Computed values

[r2SCAN+D3(BJ)] monoclinic BiSb₃S₂Se₂Te₂ (Pm, No. 6) (remark: doubtful: the cell and its end members may not have kept one structure): ΔE_mix vs. P21/m Sb₂SSeTe and P21/m Bi₂SSeTe = 9.572 meV/atom